NaLi5S6 (Amm2, No. 38) by PET-OMat-S (machine-learned potential) (remark: doubtful: the cell and its end members may not have kept one structure) → energy relative to the composition-weighted average of NaS and LiS in their P-62m forms 20.22 meV per atom